DFT results

## Zr5N6 in C2/m
r2SCAN+rVV10 results
shear modulus: 149 GPa
Young's modulus: 367 GPa

## Nd4TiSn3O14 in R-3m
r2SCAN results
energy of formation: -2.97 eV per atom

## Bi15Sc16OsO48 in P1
r2SCAN results
energy of formation: -2.50 eV per atom

## CaB2C6 in P6/mmm
r2SCAN results
density: 2.15 g/cm³
energy above competing phases: 34 meV/atom
cohesive energy: 6.90 eV/atom
states at Fermi level: 0.04 per eV per atom

## ilmenite LiNbO3, interstitial Zn atom (Zn_{i})
r2SCAN results
change of the cell's net moment with one Zn atom added: 2 μB

## CaHf15Si16 in Cm
PBEsol results
shear modulus: 94 GPa
Young's modulus: 233 GPa

## (031) V6Si5 surface in Ibam
r2SCAN results
surface energy: 2.33 J/m²

## Na2HfSi2O7 in P-1
r2SCAN+rVV10 results
net moment: 0.00 μB per atom

## Zn2Mn3O8 in P4332
r2SCAN results
density: 5.16 g/cm³
energy above competing phases: 14 meV/atom
cohesive energy: 4.64 eV/atom
experiment: Zn2Mn3O8 (ordered spinel): density 5.06 g/cm³ (X-ray density)

## LaV3O9 in C2221
r2SCAN results
volume: 16.2 Å³ per atom

## Cd4TeSe3 in Pmm2
r2SCAN results
volume: 30.3 Å³ per atom

## YPaRh2 in P21/m
r2SCAN results
density: 10.20 g/cm³
energy above competing phases: -25 meV/atom
cohesive energy: 6.27 eV/atom
states at Fermi level: 0.62 per eV per atom

## V5C2 in C2/c
OFR2 results
volume: 10.5 Å³ per atom

## MgHg2CdTe4 in I-42m
HSE06 results
calculated least direct gap: 1.11 eV
calculated band gap with spin-orbit coupling: 0.82 eV

## PbCd16Zn15Se32 in I-4m2, light: sun, lifetime: 1, gap: HSE06, bands: semilocal
a photovoltaic cell's simulation (drift-diffusion, with HSE06's gap and AMSET on r2SCAN's bands) results
cell efficiency in sunlight: 9.5 %
open-circuit voltage in sunlight: 0.68 V
short-circuit current per watt in sunlight: 207 mA/W
fill factor in sunlight: 67 %

## Fe3Pt4Ag in P4/mmm
r2SCAN results
density: 15.13 g/cm³
energy above competing phases: 14 meV/atom
cohesive energy: 5.22 eV/atom
states at Fermi level: 0.61 per eV per atom